First-principles data

Within transition-state theory on HSE06-D3(BJ)//r2SCAN+rVV10, the reaction [C6H4N3]* + Ru(EtCp)2 → EtCp* + [C6H4N3]Ru(EtCp) (Ru(EtCp)2 = bis(ethylcyclopentadienyl)ruthenium) at a full inhibitor layer of benzotriazole (bound by benzotriazole + NH2* → C6H4N3* + NH3; 3.4 per nm²), less one molecule per cell, on amorphous Si3N4 with 4.3×10¹⁴ cm⁻² NH2 and 4.3×10¹⁴ cm⁻² NH (1.16 nm² supercell, gas pressure 10 Pa) (remark: not checked against measurements; from a constrained structure, not a true saddle; its edge-sharing tetrahedra may be unusually reactive; one patch of a glass that a learned potential made; the slab has a lower form; with estimated vibrations) is found to have a lg(k/s⁻¹) for the reaction starting from the adsorbed state, 250 °C of -40.8. Within r2SCAN, an O atom (bonded to 1 Ga and 2 Zn; 3.92 Å from the defect) at interstitial H (charge -1; as H on metal; nearest metals Ga at 1.6 Å, Ga at 2.0 Å, In at 2.6 Å, Zn at 3.5 Å and Zn at 3.5 Å) in InGaZnO4 quenched into the amorphous state at 270 K ps⁻¹ (remark: such values missed their lab check; a learned potential made the glass; usually not the lowest form at this charge) is found to have a ¹⁷O quadrupole coupling C_Q (eQV_zz/h) of 4.85 MHz and an electric-field-gradient (EFG) asymmetry η of 0.76. Within rev-vdW-DF2, NH3 adsorbed on Ru(0001) precovered with 2.9 tmm per nm² (1.02 nm² cell, tmm: trimethylenemethane) (remark: this method missed its lab check on clean surfaces) is found to have an E_ads (negative if bound) of -0.28 eV and an adsorption energy penalty vs. the clean surface (positive = weaker binding) of 0.91 eV. Mo(CH2CHCHCH2)(CH2CHCHCH) on Mo(110) was studied in rev-vdW-DF2 (remark: this method missed its lab check), where its formation energy referenced to solid Mo and gas-phase CH4 and H2 equals 5.22 eV. The reaction O-H* + RuCp2 → O-Ru(C5H5)* + CpH (RuCp2 = bis(cyclopentadienyl)ruthenium) at a full inhibitor layer of acetic acid (bound by AcOH + OH* → C2H3O2* + H2O; 3.4 per nm²), less one molecule per cell, on a-SiO2 (4.1 OH/nm²) (1.45 nm² supercell, gas pressure 10 Pa) was studied in transition-state theory on HSE06-D3(BJ)//r2SCAN+rVV10 (remark: not checked against measurements; one patch of a glass that a learned potential made; the slab has a lower form; with estimated vibrations), where its log10 of the net rate per site in s⁻¹ at 150 °C, ignoring competing reactions equals -22.4, its log10 of the net rate per site in s⁻¹ at 250 °C, ignoring competing reactions equals -18.3 and its log10 of the net rate per site in s⁻¹ at 350 °C, ignoring competing reactions equals -15.5. Within HSE06, gold at an interstitial site in B-tantalum pentoxide (remark: a lower state may be missing; spin-orbit coupling matters here, and is left out; less sure for a partly filled d or f shell; the host's gap is unsure; this method missed its lab check) is found to have a (3+/+) defect level above the top of the valence band of 1.80 eV and a (3+/+) defect level below the bottom of the conduction band of 2.96 eV. Within DD-r2SCAN, a pair made of a nitrogen self-interstitial and oxygen at the nitrogen position in wurtzite aluminum nitride (P63mc, no. 186) (global-minimum configuration found for each charge state) (remark: not checked against measurements) is found to have a relaxation volume in charge state 0 of 9.2 Å^3, a biaxial strain coefficient of the formation energy, (001) plane, tensile strain positive, charge state q = 0 of -99 meV/%, a strain sensitivity of the defect formation energy under [100] uniaxial tensile stress, signed minimum over orientations (q = 0) of -51 meV/% and a rate of change of the formation energy with uniaxial-stress tensile strain along [100], q = 0, highest value over orientations of -3 meV/%. Within rev-vdW-DF2, CH3C(CH2)NH2 adsorbed on θ-CuAl2(001) with Al termination (remark: this method missed its lab check) is found to have an E_ads (negative if bound) of -1.82 eV and an energy of formation from CH4(g), NH3(g) and H2(g) of 1.42 eV. Within rev-vdW-DF2, the reaction Al(dmap)(CH3)* → Al(CH3)* + dmap* on Cu(111) (dmap: 1-dimethylamino-2-propoxide) (remark: the saddle has no imaginary mode on a rigid slab; DFT didn't follow the whole path) is found to have a breaking Al-O bond distance at the TS of 2.90 Å, a transition-state net Bader charge of the adsorbate of 0.36 e and a ZPVE correction to the forward barrier height of -0.04 eV. a free-standing (-101) film of 8 cation layers cut from monoclinic (P21/c) HfO2 (with 1 × (O added as a peroxide) on each face per 35 Å² cell) was studied in r2SCAN+rVV10 (remark: not checked against measurements), where its surface energy σ (mean of both faces, relative to the crystal and free O2 at 0 K) equals 1.9 J/m², its energy with respect to the bulk monoclinic (P21/c) phase and isolated O2 at 0 K equals 510.5 meV per cation, its chemisorption energy per O from O2 as a peroxo species on the bare film (negative when favoured) equals 0.078 eV, its unsigned vacuum potential jump ΔV_vac between opposite faces equals 0.00 eV and its ionization energy shift with respect to the bare film (referenced to the bulk band edge, average of both faces) equals 1.33 eV. WSi2 (I4/mmm) (C11b structure, in shear on (001) along [100], other stresses relaxed) was studied in r2SCAN (remark: past the first instability in r2SCAN), where its interatomic distance of the Si-Si neighbours stretched most by the load at 24.5% strain in shear equals 2.978 Å, its interatomic distance of the Si-Si neighbours stretched most by the load at 26.2% strain in shear equals 3.078 Å and its interatomic distance of the Si-Si neighbours stretched most by the load at 28% strain in shear equals 3.238 Å. Within r2SCAN+rVV10, O-deficient orthorhombic Pca2_1 Hf0.5Zr0.5O2 with uncompensated vacancies on 6.25% of the O sites (fully relaxed Hf16Zr16O60 supercell, one special quasi-random structure) (remark: not checked against measurements) is found to have a K_VRH of 200 GPa and a G_VRH of 108 GPa.